When polar o-HfO2 co-doped on the cation sublattice with La (6.25%) and Nb (6.25%) ((001) layer under equibiaxial strain of +2%, one Hf28La2Nb2O64 special quasi-random cell, domain-wall-free switching through Pbcm with oxygen displaced across the cation layers) is calculated with DFT-LDA (remark: not checked against measurements), the ferroelectric switching energy barrier is 150.8 meV per formula unit, the energy difference between the reversed and initial states at fixed dopant positions is 1.1 meV per formula unit and the P_s along c (ΔP/2) is 69.8 μC/cm².
We ran transition-state theory on rev-vdW-DF2//r2SCAN+rVV10 on the reaction N-SiBr3* + NH3 → N-SiBr2(NH2)* + HBr (co-reactant's ligand exchange; following N-H* + SiBr4 → N-SiBr3* + HBr; the grafted Si is bonded to one NH of the surface) on β-Si3N4(0001) terminated with 6.0 NH2 and 6.0 NH groups per nm² (periodic cell with a 1.50 nm² cross section) (remark: r2SCAN+rVV10 missed its lab check on barriers; the products lie above the transition state) and found that its log10 of the rate constant (s⁻¹) for reaction from the adsorbed state at 300 °C is 9.5 and its log10 of the rate constant (s⁻¹) for reaction from the adsorbed state at 400 °C is 10.2.
When an ordered monolayer of the carboxylic acid C8H8O2 (R-COOH → RCOO* + H*, R = benzyl, H* on a surface anion) on pristine AlN(10-10) (2.59 molecules per square nanometre, with 2 in the computational cell) is calculated with r2SCAN+rVV10 on rev-vdW-DF2 geometries (remark: this kind of calculation missed its lab check; such changes were mostly too negative), the coating-induced vacuum level shift without band bending is -1.43 eV.
When the formation of 2 O* from surface-bound O2 on the (211) facet of Ir with an adlayer of 1.6 acetylacetonate ligands per nm² (1.82 nm² cell, acac: acetylacetonate) is calculated with harmonic transition-state theory on r2SCAN+rVV10//rev-vdW-DF2 (remark: the same calculation in rev-vdW-DF2 missed its lab check on clean surfaces' barriers; the layer has a lower arrangement that the search missed; the search may have missed a lower arrangement of the layer; no saddle was found on the path; may be too fast, as any rise to the separated fragments isn't counted), the log10(k_rev/s⁻¹) at 300 °C, per site at unit coverages is -11.5.
We ran RPBE//rev-vdW-DF2 on the reaction Al(CH3CH(CH2)CH3)(dmap)* → Al(CH3CH(CH2)CH3)* + dmap* on Al/Cu-terminated η2-CuAl(001) (axes b < c < a) (dmap: 1-dimethylamino-2-propoxide) (remark: this method puts whole depositions too far uphill) and found that its energy change of the surface reaction, each species adsorbed on its own is 0.23 eV.
When the gas-phase protolysis Sn(NH2)3Cl + NH3 → Sn(NH2)4 + HCl is calculated with ωB97M-V//ωB97X-D3(BJ), the enthalpy of reaction at 298 K is 92.5 kJ/mol, the ΔG_rxn (100 °C, 1 bar) is 97.9 kJ/mol, the ΔG_rxn (200 °C, 1 bar) is 98.5 kJ/mol, the ΔG_rxn (300 °C, 1 bar) is 98.9 kJ/mol and the ΔG_rxn (400 °C, 1 bar) is 99.1 kJ/mol.
We ran ωB97X-D3(BJ) on the product complex of the gas-phase ligand exchange Ta((CH3)3CN)(N(CH3)2)3 + Al(CH3)2Cl → Ta((CH3)3CN)(N(CH3)2)2Cl + Al(N(CH3)2)(CH3)2 (multiplicity: singlet) and found that its r_Al–N (bond formed during the reaction) is 1.94 Å and its Al–N Mayer BO (bond made in the reaction) is 0.61.
When the reaction Si-N + H2 → Si-H + H-N of one molecule with one Si-N bond in a-Si4O5N2 (encounter complex before reaction, one 1.73 Å bond chosen as representative, attacked Si (2 O, 2 N), leaving N (3 Si, at 131° and 131° to the bond)) is calculated with r2SCAN+rVV10 (remark: a learned potential made the glass), the attacked-Si Bader charge is 3.19 e, the Bader charge of the leaving nitrogen is -2.29 e, the Bader effective charge of the attacking H atom from the molecule is -0.02 e and the q_Bader(transferred H) is 0.02 e.
When P_i in Si2Ti [#63] (kick-out configuration with P on the Si site, in equilibrium with 1 bar PH3 and 1 bar H2, provided no compound precipitates) is calculated with RPBE on rescaled r2SCAN geometries (remark: not checked against measurements; the lowest interstitial has a host atom off its site, which may take a high barrier to reach; in the undisturbed crystal it would dissolve less, bind to vacancies more strongly and perhaps move faster), the log10 of the phosphorus solubility (atoms per host atom) at 100 °C is -57.1, the log10 of the phosphorus solubility (atoms per host atom) at 400 °C is -31.2 and the log10 of the phosphorus solubility (atoms per host atom) at 800 °C is -19.0.
When a Si vacancy near the Al2O3/4H-SiC(0001) interface (Al2O3 on Si-face 4H-SiC(0001), interface 1, 3.3 Å deep in the 4H-SiC, site with 4 C neighbours) is calculated with r2SCAN meta-GGA (remark: one site in one model; the defect moves or rebonds away from this site; the same calculation in HSE06 missed its lab check), the (+2/+1) charge transition level above the VBM of 4H-SiC is 0.99 eV and the (+1/-1) charge transition level above the VBM of 4H-SiC is 1.46 eV.
When an As vacancy in the interfacial region between HfO2 and the In-terminated InAs(001) substrate (interface 1 (HfO2 on the upper cation-terminated (001) face of InAs), 1.9 Å into InAs, bonded to 4 In) is calculated with HSE06 hybrid DFT (remark: one site in one model; a metastable level; not converged with the cell's size; this method missed its lab check), the trap energy E_T − E_V for the +2/+1 transition, with respect to the InAs valence band is 0.00 eV, the energy from the +2/+1 defect transition level up to the InAs CBM is 0.25 eV, the thermodynamic transition level ε(+2/+1) relative to the valence band maximum of amorphous HfO2 is 2.48 eV and the conduction band minimum of amorphous HfO2 minus the (+2/+1) charge transition level is 3.08 eV.
When gaseous MoCp(OH) (name: (cyclopentadienyl)(hydroxo)molybdenum) is calculated with G0W0@ωB97X-D3(BJ)//ωB97X-D3(BJ) (remark: not checked against measurements), the ionization energy of occupied level 7, counted from the highest, degenerate levels grouped is 13.0 eV, the ionization energy of occupied level 8, counted from the highest, degenerate levels grouped is 13.2 eV, the ionization energy of occupied level 9, counted from the highest, degenerate levels grouped is 14.0 eV, the ionization energy of occupied level 10, counted from the highest, degenerate levels grouped is 16.5 eV, the ionization energy of occupied level 11, counted from the highest, degenerate levels grouped is 17.7 eV and the ionization energy of occupied level 12, counted from the highest, degenerate levels grouped is 18.1 eV.
When the transition structure for formation of Ge(CH3)4 and AlH(CH3)2 via gas-phase ligand exchange of GeH(CH3)3 with Al(CH3)3 (singlet pathway) is calculated with ωB97X-D3(BJ), the magnitude of ν_imag is 258 cm⁻¹, the r(Ge–Al) for the extra bond linking the two reactants is 2.75 Å, the Mayer bond order of the additional Ge–Al bond between the two reactants is 0.25 and the Hirshfeld group charge Q of the atoms originating from the first reactant is 0.12 e.
When a 3-atom Pt cluster on θ-TaN(0001) with a full layer of NH in the sites of the next N (lowest total energy among the structures sampled, no cluster-surface reaction) is calculated with r2SCAN+rVV10 (remark: this method missed its lab check; rests on an intact structure that is metastable against reacting with the surface; the program warned about an electronic state; the slab's magnetism may be an artefact; an idealized termination), the island binding energy per atom with respect to well-separated adatoms (> 0 if bound) is 1.40 eV, the adatom detachment energy (one atom, final state an isolated adatom) is 2.39 eV, the per-atom energy with the bulk metal as zero is 2.71 eV and the binding energy per atom relative to free atoms (positive = bound) is 3.40 eV.
We ran HSE06 hybrid DFT on Pt on Al's site in α-Al2O3 [R-3c] (charge -2, spin 1/2, about C1 symmetry, nucleus: O with 4 Al at 1.86 to 2.01 Å, 2.9 Å from the atom with the most spin) (remark: this charge is never the stable one) and found that its isotropic hyperfine parameter a for ¹⁷O is -19.2 MHz, its A_dip(¹⁷O) (A∥ = A_iso + 2A_dip) is -3.44 MHz, its ¹⁷O quadrupole coupling constant is 2.37 MHz, its nuclear quadrupole coupling asymmetry η is 0.29, its integrated spin magnetization in the atom's Voronoi volume is 0.029 electrons and its PAW-sphere s spin population of the atom is 0.002 electrons.
We ran harmonic transition-state theory on RPBE//rev-vdW-DF2 on the reaction Ni(CO)4* → Ni(CO)3* + CO* on Ni-terminated δ-Ni2Si(100) (axes b < a < c) precovered with 2.9 N(CH3)2 per nm² (simulation cell of 1.05 nm² in the surface plane) (remark: the layer rearranges into a higher form than its reference, and a lower one may exist; the saddle is mainly another motion than the bond's breaking; may be too fast, as any rise to the separated fragments isn't counted) and found that its common logarithm of the reaction probability per surface collision from the gas phase at 300 °C, layer blocking not included is -7.5.